Calculations on Mo at the Σ3 (112)[1-10] symmetric tilt grain boundary (coherent twin) in bcc W (occupying W lattice sites, 1.36 solutes per nm²) with PBEsol+SOC + Landauer transport (remark: the same calculation in r2SCAN missed its lab check on pure metals' clean boundaries; may not be converged) yield an impurity-induced excess boundary resistance (resistance × area) of -0.020 fΩ m², a specific resistance (resistance × area) of 1.17 fΩ m², an average electron reflection coefficient of 47.8 % and an area-normalised Landauer conductance, G/A of 0.4084 ×10¹⁵ S/m².

With a collision-limit estimate on ωB97M-V//PBE0-D3(BJ), we obtain for the gas-phase reaction Ti(OMe)3(OtBu) → Ti(OMe)3 + OtBu (remark: not checked against measurements; unsure, as CCSD(T) disagrees) a log10 of an upper bound on the high-pressure rate constant in s⁻¹ at 200 °C of -22.5, a log10 of an upper bound on the high-pressure rate constant in s⁻¹ at 300 °C of -15.0 and a log10 of an upper bound on the high-pressure rate constant in s⁻¹ at 400 °C of -9.7.

With RPBE//r2SCAN+rVV10, we obtain for the etch step (*O)SiF3 + HF(g) + HF(g) → *OH + HF(g) + SiF4(g) (HF breaking the last Si-O back bond, with a second HF as the proton's relay; once the site has reacted with 2 HF; the site also has a dative bond to *NH2) on amorphous Si2N2O with 1.7 × 10¹⁴ NH2/cm², 3.4 × 10¹⁴ OH/cm² and 3.4 × 10¹⁴ NH/cm² (the Si whose 1.77 Å bond is severed, initially bonded to F (1.64, 1.64, 1.67 Å), N (1.75 Å) and O (1.77 Å), simulation cell of 1.18 nm²) (remark: not checked against measurements; one patch of a glass that a learned potential made; one site of one small amorphous model; the reference surface relaxed to a lower form; the surface is metastable, as it has a lower form) a ΔEr for the most favorable site identified (isolated reactants → isolated products) of -1.38 eV.

With r2SCAN ΔSCF on r2SCAN+rVV10 geometries, we obtain for an O atom (bonded to Ru, and to Si of the surface; one of 2 alike) of intact adsorbed RuO4 on Si0.5Ge0.5(100)-(2×1), with one Cl on each dimer atom (coverage 0.82 per nm²) (remark: its lab check passed, but had no case like this; one random arrangement of the alloy; at best metastable, as a reacted form is lower; a bond of the surface opens; less sure, as electrons probably drifted into a level that the hole pulls down) an O 1s binding energy (referenced to the vacuum level of the adsorbate-free surface, calibrated to one measured line) of 536.58 eV.

Calculations on an O atom (bonded to H and C; donating an H bond to Cl) of intact adsorbed HCOOH on chlorinated monoclinic HfO2(-111), with 2.3 terminal Cl and 6.9 bridging Cl per nm² (adsorbed at a surface density of 0.76 × 10¹⁴ per cm²) with r2SCAN+rVV10 yield an O-H bond distance of 1.00 Å, an O-C bond distance of 1.29 Å, a d(H···Cl) of the donated H-bond of 2.06 Å and a height above the topmost non-hydrogen atom of the adsorbate-free surface of 1.9 Å.

Calculations on MoOCl4* on Si-precovered Mo(110), 10.7 Si nm⁻² (1.12 nm² surface supercell) with optB88-vdW//rev-vdW-DF2 (remark: the same calculation in rev-vdW-DF2 missed its lab check on clean surfaces; the surface itself rearranges; an adsorbed state may be short-lived; it may split as it lands; a ligand has nearly left the adsorbed molecule; the clean surface was searched harder than the layer) yield an E_ads − E_ads(clean surface), positive if weaker of 3.32 eV.

Calculations on the reaction Zr(C2H4)Cp2Cl* → ZrCp2Cl* + C2H4* on Al-terminated D023-ZrAl3(110) with r2SCAN+rVV10//rev-vdW-DF2 (remark: the same calculation in rev-vdW-DF2 missed its lab check; a lower path, on which other bonds change too, may exist; the barrier may be far too high, as the path may not begin at the reactant's lowest pose) yield an intrinsic activation energy of the surface step, from the adsorbed reactant of 0.71 eV.

Calculations on an O atom (bonded to 1 In and 2 Ga at 1.90 to 2.07 Å) in a-In–Ga–Zn–O with cation ratio In:Ga:Zn = 3:2:1 (sample 3, generated by quenching, no defect introduced) with r2SCAN with semicore states (remark: such values missed their lab check; a learned potential made the glass) yield an oxygen-17 quadrupolar coupling C_Q of 4.16 MHz.

Calculations on a Ta atom (in C16H40N4Ta, which has no bond to the surface; bonded to 4 N) of reacted Ta(NtBu)(NEt2)3 (turned into C16H40N4Ta (with H from the slab, with no bond to the surface)) on Ru(0001) fully covered with fcc-site H (adsorbed at a surface density of 0.63 × 10¹⁴ per cm²) with RPBE ΔSCF on r2SCAN+rVV10 geometries (remark: not checked against measurements; other products may be lower; a charge-transfer final state, so the main line may lie higher; less sure for a transition metal in a compound) yield a core-level Ta 4f7/2 binding-energy shift (relative to Ta bonded to 4 N in gaseous Ta(NtBu)(NEt2)3, after adding the adsorbate-free surface's work function) of 0.99 eV.

Calculations on SiH2I2 adsorbed at the bare TiN(111) surface terminated by Ti atoms (coverage 1.08 per nm², reacted: split into SiH (on Ti), H (on Ti) and 2 × I (on Ti), 1 Si-H and 2 I-Si bonds opened) with r2SCAN+rVV10 (remark: the program warned about an electronic state; may include a change of the slab's magnetic state; the slab's magnetism is unchecked; the slab's magnetism is probably much exaggerated) yield an adsorption energy contribution from nonlocal vdW correlation of -0.63 eV.

Calculations on an O atom (bonded to 1 In and 3 Zn; 2.74 Å from the defect) at interstitial H (charge -1; as a hydroxyl; nearest metals Zn at 2.4 Å, In at 2.5 Å, Zn at 2.8 Å, Zn at 2.8 Å and Zn at 2.9 Å) in a-In-Zn-O (cation ratio In:Zn = 2:1) with LAK on r2SCAN geometries (remark: such values missed their lab check; a learned potential made the glass; it may ionize in a larger cell; metals trap two of the electrons, and in HSE06 such forms are almost never as stable as charge +1; includes a lasting rearrangement of the glass) yield an oxygen-17 quadrupolar coupling C_Q of 2.67 MHz.

With r2SCAN+rVV10, we obtain for one N2 molecule in amorphous GeSe2 (at one cell's bottleneck, centred 2.4 Å from the nearest atom of the undisturbed glass, closest contact N to Se 2.90 Å) (remark: not checked against measurements; a learned potential made the glass; the top is approximate, as no saddle converged) a permeation barrier (highest point on the lowest-barrier path through the glass, relative to the free gas) of 0.89 eV and a zero-point vibrational energy correction to the permeation barrier height of 0.04 eV.

With rev-vdW-DF2 + harmonic transition-state theory, we obtain for outward diffusion of O at the N-terminated ε-TaN(10-11) surface (weakest-bound of 4 O adatoms per supercell (4.8 atoms/nm²), from its preferred site 2.15 to 4.3 Å below the surface to its preferred subsurface site in the top 2.15 Å, others still adsorbed) (remark: not checked against measurements; the saddle leads to a state with a displaced host atom) a log₁₀(k/s⁻¹) at 200 °C of -20.2, a log₁₀(k/s⁻¹) at 300 °C of -14.4 and a log₁₀(k/s⁻¹) at 400 °C of -10.3.

With DFT-HSE06, we obtain for a near-interfacial V_O center in the SiO2 (amorphous)/β-Ga2O3(-201) stack (mixed Ga/Si coordination (2 Ga, 1 Si), 0.4 Å inside a-SiO2 from interface 2) (remark: one site in one model; this method missed its lab check; includes rebonding) a vertical level above valence band of β-Ga2O3 (charge +1 to +2) of 1.31 eV, a Franck-Condon relaxation energy in charge state +2 after the vertical transition from +1 of 2.16 eV and a ΔQ (+2/+1) of 10.6 amu^½ Å.

Calculations on α-quartz SiO2(10-10) with 7.6 vicinal silanols per nm², after adsorbing 6.1 HF per nm² (1.31 nm² cell) with r2SCAN+rVV10 (remark: from a provisional projection) yield an avg. ICOHP (Si–O back bonds, intact), before modification, surface Si binding 1 added F of -9.04 eV and a back-bond strength as mean ICOHP after modification, intact Si–O bonds of surface Si bonded to 1 added F of -9.20 eV.

With r2SCAN molecular dynamics, we obtain for the recoil ejection of O from the surface of fluorinated rutile SnO2(110), with 4.7 terminal F and 4.7 bridging F per nm² (T = 0 K, cell area A = 1.29 nm², E_recoil = 9.171 eV, outward and ⊥ surface, O bound to 3 substrate Sn atoms, height −2.02 Å relative to the topmost atom, single trajectory) an E⊥(O) at t = 71.14 fs of 0.92 eV.

Calculations on the reaction Cu(P(CH3)3)(Cp)* → Cu(cyclo[CCHCHCHCH])(P(CH3)3)* + H* on Al-terminated θ-CuAl2(001) precovered with 21.9 Cu per nm² (1.83 nm² surface supercell) with harmonic transition-state theory on RPBE//rev-vdW-DF2 (remark: an adsorbate's ring lies on the surface, and has nearly left its metal; it may split as it lands; the layer has a lower arrangement that the search missed; the surface itself rearranges; the layer is metastable; may be too fast, as any rise to the separated fragments isn't counted) yield a log₁₀ of the forward rate constant kf (s⁻¹) at 200 °C of -2.2, a log₁₀ of the forward rate constant kf (s⁻¹) at 300 °C of 0.4 and a log₁₀ of the forward rate constant kf (s⁻¹) at 400 °C of 2.2.

With PBEsol on HSE06 geometries, we obtain for an O vacancy with added 2 H (charge +4; 0.4 Å into the amorphous Al2O3 from the interface; nearest its centre are H at 2.1 Å, Ga at 2.3 Å and O at 2.4 Å) in a stack of amorphous Al2O3 on an amorphous InGa3Zn2O8 substrate (remark: atoms' shifts narrowly missed their lab check; one small model of the interface; includes a wider rearrangement of the stack; an unsure alignment; the passivant doesn't stay bonded at the defect) an initial-state shift in the 2p binding energy of one gallium atom caused by the defect centered 2.3 Å away of 0.68 eV, a defect-induced ΔEB(O 1s) (initial state, one atom 2.4 Å from the defect center, lower of 2 distinct values there) of 0.48 eV, a change in O 1s binding energy on introducing the defect (initial-state model, single atom, higher in value of 2 kinds of site 2.4 Å from the defect centre) of 1.35 eV, a defect-induced ΔEB(O 1s) (initial state, one atom 2.5 Å from the defect center, lower of 2 distinct values there) of 1.32 eV, a change in O 1s binding energy on introducing the defect (initial-state model, single atom, higher in value of 2 kinds of site 2.5 Å from the defect centre) of 1.64 eV and an initial-state shift in the 1s binding energy of one oxygen atom caused by the defect centered 2.6 Å away of 1.34 eV.

Calculations on Cl on C's site in 3C-SiC (F-43m) (charge +2, 1 unpaired electron, no free-carrier scattering, 1e20 defects/cm³) with PBEsol (partly with r2SCAN force constants) + T-matrix and Boltzmann transport (remark: the same calculation in r2SCAN missed its lab check on dopants that give free carriers; the defect's scattering is probably a little low; leaves out scattering by the defect's spin or reorientation; may not be converged in the phonon mesh; from a small supercell, whose images affect the defect strongly) yield a lattice thermal conductivity κL at 300 K including only the force-constant perturbation of the defect of 254 W m⁻¹ K⁻¹.

With transition-state theory with Eckart tunneling on r2SCAN-D4//ωB97X-D3(BJ), we obtain for the gas-phase oxidative addition IrCp + CH3OH → IrH(CH3O)Cp (remark: the same calculation in ωB97M-V missed its lab check on rates; needs a change of spin, so may be far slower; another path, which needs no crossing of spins, may set the rate; overstated, as the saddle lies below the reactants; may be far slower at low pressure; strong spin-orbit coupling is left out) a singlet-channel log₁₀[k∞(100 °C)/(cm³ molecule⁻¹ s⁻¹)] of -9.4, a singlet-channel log₁₀[k∞(200 °C)/(cm³ molecule⁻¹ s⁻¹)] of -9.3, a singlet-channel log₁₀[k∞(300 °C)/(cm³ molecule⁻¹ s⁻¹)] of -9.3 and a singlet-channel log₁₀[k∞(400 °C)/(cm³ molecule⁻¹ s⁻¹)] of -9.4.

Calculations on an O vacancy with added H near the interface of orthorhombic Hf0.5Zr0.5O2(100) on amorphous SiO2 (5.9 Å into the orthorhombic Hf0.5Zr0.5O2 from interface 1) with DFT-HSE06 (remark: one site in one model; the passivant doesn't stay bonded at the defect; its depth differs with its charge; not checked against measurements) yield a hydrogen binding energy (positive when bound, relative to the free atom) for a charge-conserving reaction at q = +2 of 1.26 eV.

With RPBE + defect scattering theory, we obtain for F at a vacancy of Ni near Ni on Al's site in Al3Ni2 (P-3m1, #164) (one Al(2d) atom replaced) (remark: not checked against measurements; another form has nearly the same energy) an isotropic average of the dilute-limit defect resistivity per at.% of 35.3 μΩ cm per at.%.

Calculations on MgZnO2 (Pmc21) with Zr on 6.25% of the Mg sites (1.3×10²¹ cm⁻³) (ordered alloy, periodic array of neutral dopants, at the undoped r2SCAN lattice, site symmetry m) with DFT-r2SCAN (remark: not checked against measurements) yield an average Zr nearest-neighbor distance of 1.986 Å, a shortest Zr nearest-neighbor distance of 1.983 Å, a longest bond length around Zr of 1.994 Å, a deviation of the zirconium position from the ideal site of 0.11 Å and an average nearest-neighbor distance of the replaced atom in the undoped crystal of 1.964 Å.

With HSE06 ΔSCF on r2SCAN geometries, we obtain for V_O-Sc_Hf in HfO4Zr (Pc, #7) (polar orthorhombic phase, Hf and Zr in alternate (001) planes, charge -1, on the O site with 2 Hf at 2.13 to 2.25 Å and 2 Zr at 2.13 to 2.26 Å, atom: O with 1 Hf at 2.01 Å, 1 Zr at 2.12 Å and 1 Sc at 2.14 Å, 2.1 Å from the defect) (remark: such values missed their lab check) an O 1s core-level shift relative to the same site in the perfect crystal of -0.38 eV and an O 1s core-level binding energy shift relative to the average over O sites in the perfect crystal of -0.62 eV.

With ωB97M-V//ωB97X-D3(BJ), we obtain for gaseous PdCl2(tmeda) (name: dichloro(tetramethylethylenediamine)palladium) (remark: not checked against measurements) an adiabatic ionization energy (AIE) of 8.16 eV, a vertical electron affinity of 0.37 eV, an adiabatic electron affinity Eea of 1.44 eV and an anion VDE of 2.37 eV.

With collision-limit rate theory on r2SCAN-D4//ωB97X-D3(BJ), we obtain for the protonolysis reaction HfF4 + (CH3)3CNH2 → Hf((CH3)3CNH)F3 + HF in the gas phase (remark: the same calculation in ωB97M-V missed its lab check on rates; no saddle was found, and the real rate may be far lower) an upper limit to log₁₀ k at 100 °C (high-pressure limit, k in cm³ molecule⁻¹ s⁻¹) of -24.5, an upper limit to log₁₀ k at 200 °C (high-pressure limit, k in cm³ molecule⁻¹ s⁻¹) of -21.5, an upper limit to log₁₀ k at 300 °C (high-pressure limit, k in cm³ molecule⁻¹ s⁻¹) of -19.5 and an upper limit to log₁₀ k at 400 °C (high-pressure limit, k in cm³ molecule⁻¹ s⁻¹) of -18.2.

Calculations on N on O's site in rhombohedral LaAlO3 (R-3c) (net spin 1 μB at charge 0 and 0 μB at charge -1) with HSE06 + one-dimensional multiphonon theory (remark: from an extrapolated curve; other routes probably dominate; such values missed their lab check badly, and real capture can be far faster) yield a σp (direct multiphonon, 300 K, q = -1) of 1.9e-17 cm², a σp (direct multiphonon, 150 K, q = -1) of 1.2e-17 cm², a σp (direct multiphonon, 450 K, q = -1) of 3.8e-17 cm², a Cp (300 K, direct multiphonon capture, defect charge q = -1 before capture) of 1.4e-10 cm³/s and an activation energy of the hole capture cross section near 300 K for charge state -1 of 0.04 eV.

Calculations on the reaction Si-CH3 + CH3OH → Si-OCH3 + CH4 of one molecule with one Si-CH3 bond in hydrogenated a-SiC containing 42 atom % H (Si40C44H60 supercell) (one Si–C site (1.87 Å) chosen for a low transition state, Si attacked and bonded to 1 H and 3 C, C leaving and bonded to 3 H and 1 Si at 107°, 112° and 114° to the bond) with r2SCAN+rVV10 (remark: barely checked against measurements; the glass is a bond-switching model; probably about 0.2 eV too low, to judge by coupled cluster on molecules) yield an energy of the transition state with respect to the separated reactants (free molecule and glass) of 1.64 eV and an activation energy relative to the molecule's lowest-energy state next to the bond of 1.77 eV.

Calculations on the reaction TiCl4 → TiCl3* + Cl* (dissociative adsorption) on bare Cu2O(111) (1.24 nm² cell) with HSE06-D3(BJ)//r2SCAN+rVV10 (remark: not checked against measurements; other bonds change too) yield a ΔE_rxn (separated reactants → product) of -3.05 eV.

Calculations on the reaction H2O2(aq) + Si(OH)3(Si(GeH3)3)(aq) → H2O(aq) + Si(OH)3(OSi(GeH3)3)(aq) (1 M undissociated species in pure water, implicit solvent only) with ωB97M-V/C-PCM//B3LYP-D4 (remark: checked against only a few measurements) yield a ΔG_rxn at 25 °C of -514.1 kJ/mol.

With DFT-r2SCAN, we obtain for AsB (F-43m, #216) (under (110)[001] shear, all other stress components relaxed) a d(B–As) of the most stretched bond at shear strain γ = 0% of 2.072 Å, a d(B–As) of the most stretched bond at shear strain γ = 1.4% of 2.082 Å, a d(B–As) of the most stretched bond at shear strain γ = 3.5% of 2.097 Å, a d(B–As) of the most stretched bond at shear strain γ = 7% of 2.126 Å, a d(B–As) of the most stretched bond at shear strain γ = 10.5% of 2.160 Å and a d(B–As) of the most stretched bond at shear strain γ = 14% of 2.199 Å.

With PBE0-D3(BJ)//ωB97X-D3(BJ), we obtain for the reactant complex of the gas-phase protolysis ScBr3 + CH3CH2OH → Sc(CH3CH2O)Br2 + HBr (singlet) (remark: not checked against measurements) a H_rel (298 K, separated reactants as zero) of -144.3 kJ/mol.